DFT results

formula, case, theory, remark, BDE at 0 K [eV]
gas-phase dissociation W(CO)4(NCMe) → W(CO)3(NCMe) + CO, NCMe: acetonitrile, B2GP-PLYP-D3(BJ)//ωB97X-D3(BJ), not checked against measurements, 1.87
gas-phase dissociation WCl5(OSiMe3) → WCl5 + OSiMe3, -, ωB97M-V//ωB97X-D3(BJ), not checked against measurements, 3.36